Computed values

When CuAgZnSiTe4 [C2] is calculated with B3PW91 (remark: doubtful: it includes the strain energy of another functional's geometry), the ΔE_mix vs. I-42m Cu2ZnSiTe4 and I-42m Ag2ZnSiTe4 is 3.653 meV/atom.